When v_Ga^× (4-fold site) in In2Ga4N5As (No. 143) (36-atom cell) is calculated with r2SCAN, the computed largest gap near EF is 0.236 eV and the computed energy gap between occupied and unoccupied states is 0.170 eV. We ran PET-OMat-S (machine-learned potential) on the (100) surface plane of Ga5P2Sb3 (No. 44) (8.3 Å film) and found that its surface energy σ is 0.5 J m⁻². We ran PBEsol on Hf_Co^× in HfTiMoCo (No. 216) (32-atom cell, from the pure elements) and found that its formation enthalpy is 1.2 eV. When Co3Cu4 (No. 160) is calculated with r2SCAN+rVV10, the magnetic moment per atom is 0.8 Bohr magnetons per atom. When the (11-20) surface plane of In2Al2BAs5 (No. 160) (6.0 Å film) is calculated with r2SCAN, the computed VBM–CBM gap is 0.3 eV. We ran r2SCAN on HfZrIr3W (No. 160) and found that its calculated density is 16.73 g cm⁻³, its average distance from each atom to its closest neighbor is 2.706 angstrom, its lattice parameter along the a axis is 5.351 angstrom, its lattice constant c is 12.37 angstrom, its avg. distance from W to its 6 NNs is 2.576 angstrom and its avg. distance from Ir to its 6 NNs is 2.642 angstrom. We ran r2SCAN on the (110) surface plane of MgScZr2 (No. 25) (5.1 Å film) and found that its vacuum work function is 3.6 eV. We ran r2SCAN+D3(BJ)-ATM on Rb2YScS4 (No. 164) and found that its computed minimum vertical band gap is 2.910 eV. When the (110) surface plane of Fe2CoNi4 (No. 139) (8.7 Å film) is calculated with r2SCAN, the magnetic moment per atom is 1.5 Bohr magnetons per atom. We ran r2SCAN on SrHf14Si9 (P1) (far pair) (remark: doubtful: the reference from which the result counts may be unsound) and found that its E(pair) − E(isolated defects) is 1.022 eV. We ran r2SCAN on Hf_Au in L12 AuCu3 (1 in 8) and found that its lattice parameter along the a axis is 3.746 angstrom, its mean dopant–neighbour distance over the 12 closest atoms is 2.664 angstrom and its ΔV/V (per-atom volumes) is 0.767 %. We ran HSE06 on v_B^× (site 2 of 2) in Ca4LuB3O10 (No. 8) (36-atom cell) and found that its computed largest gap near EF is 2.957 eV, its computed energy gap between occupied and unoccupied states is 2.358 eV, its total magnetic moment per cell is 1 μB and its largest atomic spin magnetic moment is 0.567 μB. We ran HSE06 on Pt_Si^× (site 4 of 8) in Ti6PtNiSi8 (No. 6) (32-atom cell) and found that its near-Fermi-level density of states (DOS, window half-width ≈ 0.4 eV) is 0.437 states/eV per atom. When Ta_Nb in ZrNbAlC (No. 186) (1 in 8) is calculated with r2SCAN+SOC, the near-Fermi-level density of states (DOS, window half-width ≈ 0.4 eV) is 0.335 states/eV per atom. We ran PBEsol on a (001) slab of TaMoB (about 8 Å thick (on the ordered crystal's own axes), with Re for the outermost Mo) and found that its near-Fermi-level density of states (DOS, window half-width ≈ 0.2 eV) is 0.670 states/eV per atom. When Ga_Cu^× (next to 3 Ca, 3 Cu and 4 Ga) in Ca3Cu8Ga3 (No. 2) (28-atom cell, from the pure elements) is calculated with PBEsol, the formation enthalpy is -0.2 eV. We ran r2SCAN on the (110) surface plane of SrLaAgIn (No. 216) (8.2 Å film) and found that its average distance from each atom to its closest neighbor is 3.267 angstrom, its film thickness (nucleus to nucleus) is 6.012 angstrom and its separation of the closest pair of atoms is 3.102 angstrom. When the (001) surface of V2Pd3 (Cmcm) (8.7 Å film) is calculated with PBEsol, the vacuum work function is 4.8 eV. When the (11-20) surface plane of Y2CN2O2 (No. 164) (9.2 Å film) is calculated with optB86b-vdW, the computed minimum vertical band gap is 2.778 eV. We ran PBEsol on CsRb4I5 (No. 71) and found that its θD from the mean sound velocity is 105.8 K and its directionally averaged hole effective mass (harmonic mean) is 1.076 m₀. When Au5Zn2Al2 (No. 12) is calculated with TM, the near-Fermi-level density of states (DOS, window half-width ≈ 0.2 eV) is 0.256 states/eV per atom. We ran r2SCAN on Ga_Ba^× in BaAu3Ga2 (No. 191) (36-atom cell, from the pure elements) and found that its formation enthalpy is 2.5 eV. We ran HSE06 on Sn_Se^× (site 7 of 8) in a sheet of Zr2TaSnSe8 (36-atom cell) and found that its near-Fermi-level density of states (DOS, window half-width ≈ 0.4 eV) is 0.103 states/eV per atom. When Rb2MnHgCl6 (No. 148) is calculated with r2SCAN+rVV10 (remark: not the ground state), the largest atomic spin magnetic moment is 4.546 μB.